one C atom on free-standing h-BN monolayer with a four-atom pore (one N plus its three neighbours removed) lined by 6 substitutional O, in its as-landed position by r2SCAN+rVV10 (remark: bonds of the sheet break open; the atom pulls one of the sheet's from its place) => distance from the sheet's mid-plane 0.34 Å, Bader charge of C -0.27 e, magnetic moment in the PAW sphere of C 0.00 μB, shortest distance from the guest C to the sheet's O 1.24 Å, shortest distance from the guest C to the sheet's B 1.58 Å, largest displacement of an atom of the sheet 2.07 Å